InGaZnO$_{4}$ in the amorphous state, Ga atom (bonded to 4 O; 2.79 Å from the defect) at interstitial H (charge -1; as a hydroxyl; nearest metals Zn at 2.4 Å, Zn at 2.5 Å, Zn at 2.6 Å, In at 2.6 Å and Ga at 2.8 Å); LAK on r²SCAN geometries (remark: such values missed their lab check; a learned potential made the glass; it may ionize in a larger cell; metals trap two of the electrons, and in HSE06 such forms are almost never as stable as charge +1); nuclear quadrupole coupling constant C_Q of ⁷¹Ga: 14.3 MHz